Calculated properties

compound  symmetry  case  method  density of states within about 0.4 eV of the Fermi level [states/eV per atom]
In4CuAu  P4/mmm  neutral Au on the Cu site, 24-atom simulation cell  vdW-DF2  0.328
Nb2Ta5C7  R-3m  C-site Cl (site 3 of 4), doped with 4.76% chlorine  HSE12s  0.267